At the r2SCAN level, TaFe3B2 in P6/mmm shows an average Ta Bader charge of 1.46 e, an average Fe Bader charge of 0.02 e and an average B Bader charge of -0.76 e.
At the r2SCAN level, PaCuLiS3 in P2_1/m shows a hole effective mass along the b axis of 0.67 m₀ and a hole effective mass perpendicular to the ab plane of 43 m₀.
According to r2SCAN, InMg6Ba2 in C2/m has an imaginary part of the interband dielectric function at 3 eV of 7.8 and an imaginary part of the interband dielectric function at 5 eV of 1.8.
At the r2SCAN level, RhCo2Ta2 in P4/mbm shows a Ta–Co nearest-neighbor distance of 2.43 Å and a Co–Rh nearest-neighbor distance of 2.69 Å.
At the r2SCAN level, W7Ta in Im-3m shows a Re εr at 633 nm wavelength of -0.28 and an optical dielectric constant (imaginary part, 633 nm) of 25.
At the r2SCAN+rVV10 level, GaBa5At5 in C2/m shows a Drude plasma energy ħΩ_p of 0.35 eV, a Fermi velocity vF (rms) of 1.78 ×10⁵ m/s, a product of resistivity and mean free path of 779 ×10⁻¹⁶ Ω m², a smallest intraband plasma frequency of 0.26 eV, a maximum plasma frequency of 0.43 eV and a product of resistivity and electron mean free path along the most favourable axis of 575 ×10⁻¹⁶ Ω m².
At the r2SCAN+rVV10 level, CdPbCsCl5 in C2/c shows a 5p-projected electron count per Cs site in the occupied bands of 6.0, a VBM-referenced center of mass of the occupied Cs 5p partial DOS of -6.59 eV, a 6s-projected electron count per Pb site in the occupied bands of 2.0, a VBM-referenced center of mass of the occupied Pb 6s partial DOS of -5.94 eV, a 6p-projected electron count per Pb site in the occupied bands of 1.2 and a 4d-projected electron count per Cd site in the occupied bands of 10.
At the r2SCAN level, Ga4Zn2Zr3 in C2/m shows an imaginary part of the interband dielectric function at 3 eV of 16 and an imaginary part of the interband dielectric function at 5 eV of 14.